| crystal | case | functional | remark | result |
|---|---|---|---|---|
| H interstitial in amorphous Ga-Zn-O (Ga:Zn = 1:1) | total charge -1, r(H–Zn)₁ = 1.68 Å, r(H–Zn)₂ = 1.74 Å, r(H···O) = 2.74 Å to the nearest O | DFT (r2SCAN) | a learned potential made the glass; this method's wavenumbers just missed their lab check | highest harmonic wavenumber of H 1462 cm-1; Bader charge of H -0.45 e |
| gaseous HfCpBr3 | name: tribromo(cyclopentadienyl)hafnium | ωB97M-V without VV10//ωB97X-D3(BJ) | - | dipole moment 4.29 D |
| undercoordinated Si atom with three O neighbours near the interface in model 2 of SiO2 on Si(001) | 2.6 Å into the amorphous SiO2 from interface 1, total charge 0, reaction: among the atoms of Si• + HCl, a step that breaks H-Cl and Si-H and forms Si-H and Si-Cl | r2SCAN + transition-state theory with a kT/h prefactor | one path at one site in one model; a more direct path may be much lower; not checked against measurements | log10 of the zero-point-corrected forward rate per second (at 125 °C) -2.2; log10 of the zero-point-corrected forward rate per second (at 400 °C) 4.2; log10 of the zero-point-corrected reverse rate per second (at 125 °C) 2.5; log10 of the zero-point-corrected reverse rate per second (at 400 °C) 7.0 |
| threefold-coordinated Si atom bonded to two Si and one O, close to the interface of HfO2/SiO2 on Si(001) | 0.5 Å into the Si from interface 4, the lower (001) face of Si against SiO2, total charge 0, reaction: among the atoms of Si-H + HF, a step that breaks Si-H, O-H and Hf-F and forms Si-F, Hf-H and H-H | HSE06 + transition-state theory with a kT/h prefactor | one path at one site in one model; a more direct path may be much lower; not checked against measurements | log10 of the zero-point-corrected reverse rate per second (at 125 °C) -19.4; log10 of the zero-point-corrected reverse rate per second (at 400 °C) -6.0 |